{"compound": "an N vacancy near the interface of amorphous Al2O3 on amorphous Si3N4", "system": "5.2 Å into the amorphous Si3N4 from interface 2, at a site bonded to 3 Si", "method": "HSE06", "remark": "one site in one model; not converged with the cell's size; this method missed its lab check", "Fermi level above the amorphous Si3N4 VBM at which charge states -1 and -3 have equal formation energy [eV]": 2.71, "energy from the -1/-3 transition level up to the amorphous Si3N4 CBM [eV]": 1.74, "Fermi level above the amorphous Al2O3 VBM at which charge states -1 and -3 have equal formation energy [eV]": 4.83, "energy from the -1/-3 transition level up to the amorphous Al2O3 CBM [eV]": 0.61}
{"compound": "a Si dangling bond (backed by three N) with P in place of the Si near the interface of SiO2 on Si3N4 (model 2)", "system": "2.3 Å into the amorphous Si3N4 from interface 1", "method": "HISS", "remark": "one site in one model; a metastable level in HSE06; the defect moves or rebonds away from this site; its depth differs with its charge; the same calculation in HSE06 missed its lab check", "Fermi level above the amorphous Si3N4 VBM at which charge states -1 and -2 have equal formation energy [eV]": 3.48}